MoCu3 intermetallic (Pmmn)
functional: optPBE-vdW
density of states N(E) averaged over approximately E_F ± 0.2 eV: 0.919 states/eV per atom

NaCO3 (R-3c)
functional: LAK
remark: doubtful: the average over energy may be far from the value at the Fermi level itself, and can even change the other way
density of states N(E) averaged over approximately E_F ± 0.2 eV: 0.825 states/eV per atom

ordered Sn0.5Ge0.5 (Pmna), +2% uniaxial strain along [010]
functional: HSEsol
remark: doubtful: the k-mesh, or the interpolation on it, may be too coarse
density of states N(E) averaged over approximately E_F ± 0.2 eV: 0.035 states/eV per atom

PtSeTe (P-3m1)
functional: r2SCAN+rVV10
density of states N(E) averaged over approximately E_F ± 0.2 eV: 0.357 states/eV per atom

BaZnGa2Al intermetallic (I-4m2), -2% uniaxial strain along [001]
functional: DFT (PBEsol)
density of states N(E) averaged over approximately E_F ± 0.2 eV: 0.350 states/eV per atom
energy relative to the unstrained structure: 2.017 meV atom⁻¹
uniaxial stress (tension positive): -1.392 GPa

Sr2BaIn intermetallic (P4mm)
functional: DFT (PBEsol)
density of states N(E) averaged over approximately E_F ± 0.2 eV: 0.912 states/eV per atom
mean Fermi speed: 2.755 10⁵ m/s
G_VRH: 9.85 GPa
Hill Young's modulus E_H: 24.65 GPa
elastic stiffness c11: 29.01 GPa
elastic stiffness c12: 9.57 GPa

francium palladium sulfide FrPdS2 (Cmcm)
functional: HSE06 hybrid DFT
density of states N(E) averaged over approximately E_F ± 0.2 eV: 0.632 states/eV per atom

L12 TaCo3 (Pm-3m), +1.5% biaxial strain in the (001) plane, other dimensions held
functional: SCAN
density of states N(E) averaged over approximately E_F ± 0.2 eV: 0.662 states/eV per atom
mean Fermi speed: 2.998 10⁵ m/s
energy relative to the unstrained structure: 10.04 meV atom⁻¹
average in-plane normal stress (+ tensile, − compressive): 8.825 GPa

ReIr3 intermetallic (P63/mmc)
functional: HSE12
remark: doubtful
density of states N(E) averaged over approximately E_F ± 0.2 eV: 0.774 states/eV per atom

Ta2Pd intermetallic (P4/nmm), +1.5% shear strain between [001] and [100]
functional: HSEsol+SOC
density of states N(E) averaged over approximately E_F ± 0.2 eV: 0.643 states/eV per atom
energy relative to the unstrained structure: 1.187 meV atom⁻¹
tangential stress: 1.537 GPa

Zr2Si (I4/mcm), +0.8% biaxial strain in the (001) plane
functional: DFT (PBEsol)
density of states N(E) averaged over approximately E_F ± 0.2 eV: 0.495 states/eV per atom
energy relative to the unstrained structure: 1.859 meV atom⁻¹
average in-plane normal stress (+ tensile, − compressive): 2.070 GPa

LaInZnSn intermetallic (Pmmm)
functional: SCAN+rVV10
density of states N(E) averaged over approximately E_F ± 0.2 eV: 0.444 states/eV per atom

Li5CdCu4 intermetallic (Cmmm)
functional: DFT (PBEsol)
density of states N(E) averaged over approximately E_F ± 0.2 eV: 0.290 states/eV per atom

Al4NPSb2 (Pm), on the lattice of Al4NPAs2
functional: DFT (PBEsol)
density of states N(E) averaged over approximately E_F ± 0.2 eV: 0.132 states/eV per atom

titanium zirconium vanadium selenide TiZrVSe6 (R3)
functional: r2SCAN meta-GGA
density of states N(E) averaged over approximately E_F ± 0.2 eV: 0.377 states/eV per atom
near-E_F spin polarization: 69.35 %
largest local spin magnetic moment μ_spin: 1.431 μ_B

HfTiOS (P63mc)
functional: r2SCAN+SOC
density of states N(E) averaged over approximately E_F ± 0.2 eV: 0.441 states/eV per atom